AuGeTe4 in C2/m, +2.4% equibiaxial strain in (010) by r²SCAN (remark: doubtful) => strain energy E_s 3.871 meV per atom
AgCuAl2Te4 in I-4, +3% biaxial strain in the (100) plane by PBEsol => strain energy E_s 9.272 meV per atom, mean in-plane normal stress in the tension-positive convention 1.710 GPa
CaHOF in R3m, +1.6% equibiaxial strain in (0001) by vdW-DF3-opt2 => strain energy E_s 2.538 meV per atom, mean in-plane normal stress in the tension-positive convention 1.949 GPa
GaAlB2N4 in Cm, -0.8% equibiaxial strain in (100) by TM => strain energy E_s 2.068 meV per atom, mean in-plane normal stress in the tension-positive convention -4.779 GPa
niobium disilicide in Cmcm, +2.4% equibiaxial strain in (001) by MACE-MPA-0 (machine-learned potential) => strain energy E_s 11.68 meV per atom, mean in-plane normal stress in the tension-positive convention 5.331 GPa
rutile GeO2 in P42/mnm, -1% uniaxial strain along [001] by AM05 => strain energy E_s 1.306 meV per atom, uniaxial tensile stress (negative in compression) -4.317 GPa
β-germanium(IV) nitride, -3% biaxial strain in (10-10), no Poisson relaxation by PBEsol => strain energy E_s 32.90 meV per atom, mean in-plane normal stress in the tension-positive convention -15.04 GPa
Ga3Al2P3Sb2 in Imm2, -2% equibiaxial strain in (001) by PBEsol => strain energy E_s 6.689 meV per atom, mean in-plane normal stress in the tension-positive convention -2.359 GPa